DFT results

At the PET-OMat-S (machine-learned potential) level, AgZnVO$_4$(100) [I$\bar{4}$, no. 82] (slab thickness = 7.6 Å) shows a surface energy σ of 0.40 J m⁻².
At the HISS level, Pt$_3$Pd(0001) [P6$_3$/mmc, no. 194] (slab thickness = 4.6 Å) (remark: doubtful: it includes the strain energy of another functional's geometry) shows a surface energy σ of 1.39 J m⁻².
At the r²SCAN+D3(BJ) level, Lu$_2$O$_3$(0001) [R$\bar{3}$c, no. 167] (slab thickness = 9.8 Å) shows a surface energy σ of 1.98 J m⁻².
At the MACE-MPA-0 (machine-learned potential) level, In$_5$GaSb$_6$(100) [C2, no. 5] (slab thickness = 13.7 Å) shows a surface energy σ of 0.40 J m⁻².
At the PET-OMAD-S (machine-learned potential) level, the (100) surface of ScNbSi [P4/nmm] (3.8 Å film) shows a surface energy σ of 1.90 J m⁻².
According to r2SCAN, CdCo$_2$F$_6$(10$\bar{1}$0) [P$\bar{3}$1m, no. 162] (slab thickness = 17.9 Å) (remark: doubtful: the cells may be in different spin or electronic states, so their differences needn't come from the stated change) has a surface energy σ of 0.85 J m⁻².
At the SG4 level, KICl$_2$(001) [C2/c, no. 15] (slab thickness = 8.7 Å) shows a surface energy σ of 0.04 J m⁻².
At the PET-OMat-S (machine-learned potential) level, YAuSi(10$\bar{1}$0) [P$\bar{6}$2m, no. 189] (slab thickness = 6.0 Å) shows a surface energy σ of 1.35 J m⁻².
According to HSE12, MnCo$_4$(110) [I4/m, no. 87] (slab thickness = 11.6 Å) (remark: doubtful: it includes the strain energy of another functional's geometry) has a surface energy σ of 1.86 J m⁻².
According to PBEsol, TiCu$_2$Al(10$\bar{1}$0) [P6$_3$/mmc, no. 194] (slab thickness = 10.6 Å) has a surface energy σ of 2.47 J m⁻².
According to r2SCAN, SrSbS$_2$I(110) [P2$_1$/m, no. 11] (slab thickness = 12.6 Å) (remark: doubtful: the cells may differ in a second way, such as a distortion that only some of them made, so their differences needn't come from the stated change) has a surface energy σ of 0.15 J m⁻².
At the LDA level, Sc$_4$ZrRu$_5$(110) [P4/mmm, no. 123] (slab thickness = 9.0 Å) (remark: doubtful: it includes the strain energy of another functional's geometry) shows a surface energy σ of 2.28 J m⁻².